First-principles data

With hybrid DFT (HSE06), we obtain for oxygen vacancy near the a-SiO2/a-InGaZnO4 interface (2-coordinated site (all Si) in amorphous SiO2, 5.6 Å away from interface 1) (remark: one site in one model; one charge is only metastable; not converged with the cell's size; this method missed its lab check; includes rebonding) a vertical level above valence band of amorphous InGaZnO4 (charge +1 to +2) of 0.46 eV, a relaxation energy after the vertical transition (charge +1 to +2) of 3.00 eV and a mass-weighted displacement ΔQ between the charge states (+2/+1) of 7.8 amu^½ Å.